DFT results

| Compound | Space group | Case | Functional | Result |
|---|---|---|---|---|
| Ba₂CoZnN | No. 123 | - | SevenNet-l3i5 (machine-learned potential) | formation energy from the elements -0.30 eV atom⁻¹ |
| CsKAg2O4 | C2 | -3% biaxial strain in the (001) plane, other dimensions held | SevenNet-l3i5 (machine-learned potential) | strain-induced change in total energy 7.234 meV/atom; mean in-plane stress σ_∥ (positive = tensile) -1.757 GPa |